Simulation summary

formula  system  theory  remark  A$_{iso}$(¹³C) [MHz]  axial component b of the carbon-13 hyperfine tensor (A∥ = a + 2b) [MHz]
4H-SiC  Al$_{\mathrm{Si}}$ defect, 4H polytype, charge 0, spin 1/2, on the hexagonal site of Si, about C1 symmetry, nucleus: C with 4 Si at 1.89 to 1.90 Å, 6.07 Å from the atom with the most spin  r2SCAN on HSE06 geometries  the cell is far too small for this state; sensitive to the k-mesh; rough, as it's sensitive to the k-mesh; in a test radical the isotropic part was over 25% off the all-electron value  5.88  4.38